With r2SCAN, we obtain for In replacing Al at the (211) twin in θ CuAl2 (Al substitutional site, 1.7 Å off the boundary plane, 1 solute/0.74 nm²) (remark: not checked against measurements) a segregation energy from a substitutional site in bulk CuAl2 (negative if bound) of -0.03 eV.